According to rev-vdW-DF2, RbAuH₂S₂ [Pm, monoclinic] has a CBM effective mass of 0.24 m0. According to r²SCAN+rVV10, Zr₂Ti₂Fe₂As₃ [Imm2, orthorhombic] (remark: doubtful: it includes the strain energy of another functional's geometry) has an energy per atom referenced to the Amm2 atomic arrangement of -84.00 meV/atom.